Calculated properties

[DFT (PBEsol)] α-cristobalite SiO2(101) with 4.9 single silanols per nm², band of the symmetric In-C stretch of CH3 bonded to In (one mode per cell) at the reacting site after the step O-SiMe3* + InMe3 → O-InMe2* + SiMe4 (earlier: SiMe3(NMe2) binds at O-H and loses NMe2 as HNMe2), 1.6 nm² cell (remark: not checked against measurements; another conformer than in r2SCAN+rVV10; the product may have lower forms; less sure, as it couples to atoms that were held; rough, from few k-points): IR intensity per cell summed over both in-plane directions = 0.1 km/mol